First-principles data

formula, symmetry, case, functional, remark, result
CdAsP, "P3m1, trigonal", -, vdW-DF3-opt2, -, volume 21 Å³/atom
SnSi7, P-4m2, -, vdW-DF-C09, -, computed smallest direct gap 0.295 eV
Cd2SnSiAs4, "I-4, tetragonal", -, hybrid DFT (HSE06), -, computed smallest direct gap 0.829 eV
KLu2F7, Cmmm, -, DFT (PBEsol), -, highest zone-centre vibration of the computed cell 522.2 cm⁻¹
Hf3Sc3Ru4Ga2, "I4/mmm, tetragonal", -, DFT (PBEsol), -, density of states within about 0.4 eV of the Fermi level 0.335 states/eV per atom; shear modulus (Hill average) 77.24 GPa; Young's modulus (Hill average) 197.8 GPa; highest zone-centre vibration of the computed cell 286.2 cm⁻¹; energy of mixing from Sc3Ru2Ga and Hf3Ru2Ga in the P4/mmm structure -51.90 meV/atom; Poisson's ratio (Hill average) 0.280
Li2AlIrO4, P2/m, -, hybrid DFT (HSE06), -, density 6.948 g/cm³; mean distance to the nearest neighbour 1.986 Å; lattice constant a 5.020 Å; lattice constant b 2.929 Å; lattice constant c 5.134 Å; β of the conventional cell 109.8 °
ordered Mo1.5W0.5O3, "R3, rhombohedral", -, DFT (LDA), doubtful: it includes the strain energy of another functional's geometry, energy of mixing from Mo2O3 and W2O3 in the R-3c structure -5.826 meV/atom
BaZn2O3, Immm, -, hybrid DFT (HSE06), -, computed band gap 3.2 eV
BaAsF, "Cmcm, orthorhombic", biaxially strained by -1% in the (001) plane, DFT (r2SCAN), -, volume 24 Å³/atom
BaScLiSSe2, "Cmcm, orthorhombic", biaxially strained by +1% in the (100) plane, PET-MAD-S 1.6 (machine-learned potential), -, volume 24 Å³/atom
Pt4AgTiCu4, Pmmm, -, PET-OMat-S (machine-learned potential), without LO-TO splitting, top optical phonon 250 cm-1
ordered BeCl1.5I0.5, "Cm, monoclinic", -, DFT (r2SCAN), -, computed smallest direct gap 6.062 eV
ordered Cd0.25Zn0.75S, "Amm2, orthorhombic", -, DFT (r2SCAN), -, density 4.120 g/cm³; mean distance to the nearest neighbour 2.347 Å; lattice constant a 3.904 Å; lattice constant b 9.341 Å; lattice constant c 9.656 Å; mean distance from the S site to its 4 nearest neighbours 2.394 Å
Ag3ScCl6, "R-3, rhombohedral", -, PBEsol+SOC, -, hole mass (harmonic mean over directions) 1.098 m_e
HfMo2SiC4, P3m1, -, hybrid DFT (HSE06), -, bulk modulus 212 GPa
NBrCl, "P-1, triclinic", -, evGW@r2SCAN, -, computed smallest direct gap 5.550 eV